Computed values

When an In atom (neighbours O at 2.10, 2.15, 2.18, 2.26 and 2.30 Å; H at 1.86 Å; nearest metal Ga at 3.00 Å; 1.86 Å from the defect) at interstitial H (charge -1; as H on metal; nearest metals In at 1.9 Å, In at 2.1 Å, Ga at 3.1 Å, Ga at 3.1 Å and Zn at 3.4 Å) in low-density a-InGaZnO4 (ρ = 5.24 g/cm³) is calculated with HSE06 on r2SCAN geometries (remark: such values missed their lab check, which had only other elements; a learned potential made the glass; usually not the lowest form at this charge), the quadrupole coupling C_Q of ¹¹⁵In is 245 MHz and the field-gradient asymmetry η is 0.13.